DFT results

According to DFT (PBEsol), Au2In3Sb in No. 160 ((0001) in-plane biaxial strain of +1%) has a cell volume per atom of 24 Å3/atom.

At the DFT (PBE) level, an ultrathin sheet of Cl8Nb3 (remark: doubtful: the average over energy may be far from the value at the Fermi level itself, and can even change the other way) shows an average DOS within approximately ±0.2 eV of the Fermi level of 0.477 states/eV per atom.

According to DFT (PBEsol), HfO4V in No. 65 (uniaxial strain ε = +1.5% along [001]) has a unit-cell parameter a of 6.480 angstrom, a lattice parameter b of 6.563 angstrom, a lattice constant c of 3.127 angstrom, a mass per unit volume of 7.329 g/cm3, a mean nearest-neighbour (NN) spacing of 1.952 angstrom and a shortest bond length from V to its first coordination sphere of 1.900 angstrom.

At the DFT (PBE) level, ZrSn3S8 in R-3m (-2% uniaxial strain along [0001]) shows a total energy per atom referenced to zero strain of 2.259 meV/atom and a uniaxial stress (tension positive) of -1.404 GPa.